{"formula": "K3BaTa4O12", "sg": "Im-3m", "xc": "r²SCAN", "net magnetic moment μ [μB per atom]": 0.00}
{"formula": "Re4Os4Ge3Si10", "sg": "C2/c", "xc": "r²SCAN", "calculated density [g/cm3]": 11.19, "decomposition energy (negative if stable) [meV/atom]": 52, "cohesive energy (E_coh) [eV/atom]": 6.05}
{"formula": "ZnSiAsP", "sg": "I212121", "xc": "strained cells' levels (r2SCAN, without spin-orbit coupling)", "CBM deformation potential E_def [eV]": 1.9}
{"formula": "Mg2Ni2Al2O9", "sg": "P-3c1", "xc": "r²SCAN", "E_form [eV/atom]": -2.20}
{"formula": "Na3P (trisodium phosphide)", "sg": "Fm-3m", "xc": "r2SCANh", "calculated Eg [eV]": 1.73}
{"formula": "MgSi2O5", "sg": "P2/c", "xc": "r²SCAN", "V/N [A^3/atom]": 14.4}
{"formula": "PdAu3Be4", "sg": "R3", "xc": "phonons alone in r2SCAN, at 300 K", "electronic mean free path ℓ at T = 300 K calculated with r²SCAN [nm]": 6.8}
{"formula": "Yb2GaSi", "sg": "Amm2", "xc": "PBEsol", "calculated density [g/cm3]": 8.23, "decomposition energy (negative if stable) [meV/atom]": 28, "DOS at the Fermi level [per eV per atom]": 1.36}
{"formula": "CaCuSF", "sg": "P4/nmm", "xc": "HSE06", "calculated Eg [eV]": 2.91}
{"formula": "Ca2MgN2", "sg": "P21/c", "xc": "r²SCAN", "V/N [A^3/atom]": 15.7}
{"formula": "Hf3TiSn4O12", "sg": "R-3", "xc": "r2SCAN with the gap of HSE06, with independent particles", "maximum refractive index over all polarization directions at a wavelength of 532 nm": 2.24}
{"formula": "NaBiTeSe", "sg": "R3m", "case": "temperature: 300", "xc": "r2SCAN+rVV10", "largest principal value of the r2SCAN BTE lattice thermal conductivity tensor at 300 K [W/(m·K)]": 1.55, "isotopically pure average lattice thermal conductivity at 300 K (r2SCAN, BTE) [W/(m·K)]": 1.33, "proportion of heat-carrying phonon scattering due to four-phonon interactions in an r2SCAN BTE calculation at 300 K [%]": 10.6, "phonon mean free path at 50% cumulative lattice thermal conductivity at 300 K (BTE, r2SCAN) [nm]": 9.6, "κL along a at 300 K (BTE, r2SCAN) [W/(m·K)]": 1.55, "κL along b at 300 K (r2SCAN, phonon BTE) [W/(m·K)]": 1.55}
{"formula": "Hf(SeO3)2 (hafnium(IV) selenite)", "sg": "P-3", "xc": "r²SCAN", "high-frequency dielectric constant": 3.58}
{"formula": "Cd3BeS4", "sg": "I-42m", "xc": "HSE06", "net magnetic moment μ [μB per atom]": 0.00}
{"formula": "AgInS2 (AIS)", "sg": "P41212", "case": "(201) surface plane", "xc": "r²SCAN", "E_surf [J m-2]": 0.41}
{"formula": "Cs2PbSi", "sg": "I41/a", "case": "temperature: 300", "xc": "Boltzmann equation in r2SCAN", "orientationally averaged κ_lat at 300 K from r2SCAN [W/(m·K)]": 0.22, "lattice thermal conductivity along the least conductive direction at 300 K (BTE, r2SCAN) [W/(m·K)]": 0.20, "max-to-min anisotropy ratio of the phonon thermal conductivity at 300 K from r²SCAN BTE calculations": 1.12, "mean ratio of phonon line width to phonon frequency at 300 K (DFT-BTE, r2SCAN) [%]": 6.20, "coherence fraction κC/(κP + κC) at 300 K from r2SCAN BTE calculations [%]": 40.67}
{"formula": "MoO3 (molybdic oxide)", "sg": "Pc", "xc": "r²SCAN", "shear modulus μ [GPa]": 32, "Young's modulus [GPa]": 73}
{"formula": "AgZn2GaSe4", "sg": "I-4", "xc": "DD-RSH-CAM with spin-orbit coupling", "calculated Eg [eV]": 1.97}
{"formula": "CaV4O11", "sg": "C2/m", "case": "(10-1) surface", "xc": "r²SCAN", "IP [eV]": 8.70}
{"formula": "KNbO3 (potassium niobium oxide)", "sg": "R-3", "xc": "r2SCANh", "static k value": 11.4, "experiment": "KNbO3 (perovskite, Amm2): static permittivity 700 (298 K)"}
{"formula": "Pt3P3S3Cl", "sg": "Cc", "xc": "r²SCAN", "E_form [eV/atom]": -0.68}
{"formula": "HgCdTe2(10-13) slab", "sg": "P3m1", "xc": "r²SCAN", "E_surf [J m-2]": 0.28}
{"formula": "2H-BaNiO3", "sg": "P63/mmc", "xc": "r2SCAN+U", "net magnetic moment μ [μB per atom]": 0.00}
{"formula": "YRh3Ga2", "sg": "Imma", "xc": "r²SCAN", "electrical resistivity of a square nanowire 8 nm wide at 300 K (r2SCAN) [μΩ·cm]": 12.1}